formula  system  theory  remark  result
NF3 adsorbed on amorphous SiO2 with 4.1 Si-CH3 per nm²  coverage 0.69 per nm², intact  ωB97M-V//r²SCAN+rVV10  not checked against measurements; one small patch, and a learned potential made the glass; at best metastable, as a reacted form is lower in r2SCAN+rVV10  binding energy to the surface (negative if bound) -0.32 eV
H2O adsorbed on bare β-Mo2N(001)  coverage 0.69 per nm², intact  r²SCAN+rVV10  this method missed its lab check; the surface is metastable, as it has a lower form  binding energy to the surface (negative if bound) -0.88 eV
Al(CH3CH(CH2)CH3)F2 on the Al/Ni-terminated NiAl(110) surface  -  r²SCAN+rVV10//rev-vdW-DF2  the same calculation in rev-vdW-DF2 missed its lab check  ΔE_ads (negative for stable adsorption) -2.19 eV; formation energy relative to Al(s), CH4(g), HF(g) and H2(g) -2.03 eV
TaCl5 adsorption on Si(100)-2×1 with a single F on each atom of every dimer  coverage 0.85 per nm², intact  HSE06-D3//r²SCAN+rVV10  not checked against measurements  binding energy to the surface (negative if bound) -0.82 eV
NO on the mixed aluminum/scandium-terminated Al3Sc (111) surface  -  rev-vdW-DF2  this method missed its lab check  ΔE_ads (negative for stable adsorption) -3.22 eV; formation energy E_f with respect to gaseous NH3, H2O and H2 0.99 eV
SiMe3(OH) adsorbed on amorphous Al2O3 with 7.2 OH per nm²  coverage 0.90 per nm², intact  HSE06-D3//r²SCAN+rVV10  not checked against measurements; one small patch, and a learned potential made the glass; the surface is metastable, as it has a lower form  binding energy to the surface (negative if bound) -1.30 eV
Ru(C6H6)(tmm) adsorbed on Ru(0001)  tmm: trimethylenemethane  rev-vdW-DF2  this method missed its lab check  ΔE_ads (negative for stable adsorption) -1.74 eV; formation energy E_f with respect to solid ruthenium and gaseous CH4 and H2 10.52 eV
SiH(NMe2)3 adsorbed on bare monoclinic HfO2(-111)  coverage 0.76 per nm², intact  HSE06-D3//r²SCAN+rVV10  not checked against measurements  binding energy to the surface (negative if bound) -2.24 eV
Mo((CH3)3CN)2(N(CH3)2)2 adsorbed on Mo(110) precovered with 14.3 Zn per nm²  1.75 nm² cell  r²SCAN+rVV10//rev-vdW-DF2  the same calculation in rev-vdW-DF2 missed its lab check on clean surfaces  ΔE_ads (negative for stable adsorption) -1.74 eV
BMe3 adsorbed on β-Si3N4(0001) with 6.0 NH2 and 6.0 NH per nm²  coverage 0.67 per nm², intact  rev-vdW-DF2//r²SCAN+rVV10  not checked against measurements  binding energy to the surface (negative if bound) -0.80 eV
NH3/diamond(100)-2×1 (bare, symmetric dimers)  coverage 0.99 per nm², intact  RPA+rSE@PBEsol//r²SCAN+rVV10  this method missed its lab check; probably bound too strongly, as single excitations are large  binding energy to the surface (negative if bound) -0.90 eV
Al(CH3)ClF adsorbed on the (110) facet of Al3Ta with Al as the terminating layer  -  r²SCAN+rVV10//rev-vdW-DF2  the same calculation in rev-vdW-DF2 missed its lab check  ΔE_ads (negative for stable adsorption) -2.26 eV; ΔE_form, energy zero set by solid Al and CH4, HCl, HF and H2 gases -4.05 eV
HfCl4 adsorbed on the clean GaN(10-10) surface  coverage 1.01 per nm², intact  RPA@PBEsol//r²SCAN+rVV10  not checked against measurements  binding energy to the surface (negative if bound) -3.64 eV
H2O2 adsorbate on a hydroxylated TiO2(001) anatase surface with a terminal OH coverage of 4.7 per nm²  coverage 0.78 per nm², intact  rev-vdW-DF2//r²SCAN+rVV10  not checked against measurements; the real surface's reconstruction is left out  binding energy to the surface (negative if bound) -0.61 eV
SiMe3(OH) adsorbed on bare Cu(111)  coverage 1.14 per nm², intact  vdW-DF2  the same calculation in r2SCAN+rVV10 missed its lab check  binding energy to the surface (negative if bound) -0.46 eV
TiCl4 on H-terminated 4H-SiC(0001), all top-layer Si dangling bonds capped by H  coverage 1.02 per nm², intact  RPBE-D3//r²SCAN+rVV10  not checked against measurements  binding energy to the surface (negative if bound) -0.35 eV
H2S adsorbed on bare In0.5Ga0.5As(110)  coverage 0.69 per nm², intact  rev-vdW-DF2//r²SCAN+rVV10  the same calculation in r2SCAN+rVV10 missed its lab check; the alloy is an ordered stand-in  binding energy to the surface (negative if bound) -0.70 eV
RhCl(PF3)2 on H-precovered Rh(111) (5.1 H/nm²)  1.57 nm² cell  r²SCAN+rVV10//rev-vdW-DF2  the same calculation in rev-vdW-DF2 missed its lab check on clean surfaces; it may split as it lands; the slab's lower magnetic state isn't used  ΔE_ads (negative for stable adsorption) -3.80 eV; ΔE_ads relative to the clean surface (positive = weaker adsorption) 0.06 eV
Hf(NEtMe)4 adsorbed on bare monoclinic ZrO2(-111)  coverage 0.75 per nm², intact  ωB97M-V//r²SCAN+rVV10  not checked against measurements  binding energy to the surface (negative if bound) -4.03 eV